DFT results

DFT (r2SCAN) run on trigonal SrYIrO6 (P-31c) finished: logarithmic derivative of the magnetic moment with respect to volume = 0.01, B = 71.5 GPa
DFT (r2SCAN) run on trigonal CsLiRhF6 (P312) finished: electron effective mass me* along the c direction = 27 mₑ
DFT (r2SCAN) run on tetragonal Sc2CuAl (P4/mmm) finished: bulk elastic modulus = 88 GPa
DFT (r2SCAN) run on tetragonal ScNi4Al8 (I4/mmm) finished: absorption cross section per particle volume (C_abs/V) for a small sphere immersed in water, 400 to 700 nm = 14 μm²/μm³, absorption cross section per particle volume (C_abs/V) for a small sphere immersed in water, 700 to 1350 nm = 5.6 μm²/μm³